Simulation summary

formula & symmetry & system & functional & remark & result \\
\hline
Ag5Au6In & - & (001)-oriented slab, ~12 Å slab cut parallel to {110} of the tetragonal parent structure, with Pd occupying the outermost Au sites & WC & - & electron work function 4.49 eV \\
Al4Ni3Ru2Ti & P4mm & - & DFT-HSE06 & doubtful: it includes the strain energy of another functional's geometry & ΔEf -0.79 eV per atom \\
CN2NbZr2 & I4/mmm & (0 0 1) slab, d_slab = 13.7 Å & PBEsol+DMFT & - & largest long-lived d-shell local moment in the paramagnetic state 0.105 μB; largest instantaneous d-shell magnetic moment 1.649 μB; m*/m_band 1.047 \\
Co8Ni & I4/mmm & neutral C interstitial, 27-atom cell, Ni-rich & PET-OMat-S (machine-learned potential) & - & formation energy E_f 0.56 eV \\